Computed values

Task: estimate the PBEsol result for the (110) surface of Ru2Co2CuAl5 (P4/mmm) (6.3 Å film).
Answer: WF 4.87 eV

Q: What does PBEsol give for the (110) surface of Sr2MgAu (P4/mmm) (8.1 Å film)?
A: The WF is 2.66 eV.

Q: What does PBEsol give for a (110)-oriented surface of Sc2RuZn2 (No. 139) (d_slab = 9.1 Å)?
A: The WF is 4.09 eV.

Task: estimate the HISS+SOC result for a (10-10)-oriented surface of AuIn (No. 194) (d_slab = 11.2 Å).
Answer: WF 4.11 eV

Q: What does PBEsol give for a (11-20)-oriented surface of Sr2PdCuAs2 (No. 187) (d_slab = 4.2 Å)?
A: The WF is 3.77 eV.

Q: What does LDA give for a (0001) film of RhPd (about 9 Å thick ({0001} on the underlying hexagonal axes), with Ni for the outermost Pd)?
A: The WF is 4.73 eV.

Task: estimate the optPBE-vdW result for a (100)-oriented surface of Cu8Se (No. 139) (d_slab = 11.7 Å) (remark: doubtful: the cells may differ in a second way, such as a distortion that only some of them made, so their differences needn't come from the stated change).
Answer: WF 5.07 eV

Q: What does r2SCAN give for a (111) film of Y6Al2C (about 11 Å thick (on the ordered crystal's own axes), with Ga for the outermost Al)?
A: The WF is 3.62 eV.

Q: What does PBEsol give for a (11-20)-oriented surface of Au3In3BiSb2 (No. 156) (d_slab = 9.3 Å)?
A: The WF is 4.31 eV.

Q: What does HSE06 give for a (110)-oriented surface of FePd2Cu (No. 123) (d_slab = 3.8 Å) (remark: doubtful: the cells may be in different spin or electronic states, so their differences needn't come from the stated change)?
A: The WF is 4.65 eV.

Task: estimate the r2SCAN result for a neutral Re vacancy in a sheet of ZrReS4 (36-atom cell).
Answer: WF 5.97 eV

Task: estimate the HSE06 result for a (001)-oriented surface of Zr2MoGe6 (No. 21) (d_slab = 20.6 Å).
Answer: WF 3.48 eV